Calculations on C substituting for Si (site 2 of 2) in R8 Si (space group R-3) (under -1% of biaxial strain in the (0001) plane, 6.25% C) with GGA-PBEsol yield a unit-cell edge length a of 9.275 Å, a cell length c of 5.459 Å, a mean distance between the dopant and its 4 nearest neighbours of 2.001 Å and a relative change in volume per atom of -3.235 %. Calculations on a Sn-on-As substitution (next to 6 Sc) in thorium scandium arsenide ThSc3As4 (space group Pm-3m) (doped with 12.5% tin) with r2SCAN meta-GGA yield a unit-cell edge length a of 5.725 Å, a mean distance between the dopant and its 6 nearest neighbours of 2.927 Å and a relative change in volume per atom of 2.422 %. With GGA-PBE, we obtain for an I-on-Te substitution in a sheet of Sb2Se2Te (in-plane biaxial strain ε = +1.5%, substitution fraction 1/7) a unit-cell edge length a of 4.209 Å, an out-of-plane distance between the outermost atoms of 7.086 Å, a mean distance between the dopant and its 3 nearest neighbours of 3.270 Å and a relative change in area per atom of 0.000 %. In experiments on MgO (Fm-3m), the density is 3.58 g/cm³ (Irtran 5). Calculations on magnesium oxide (space group F-43m) with GGA-PBEsol yield a unit-cell edge length a of 4.580 Å, a crystal density of 2.786 g cm⁻³, a mean NN distance of 1.983 Å and a mean interatomic distance between magnesium and its 4 nearest neighbouring atoms of 1.983 Å.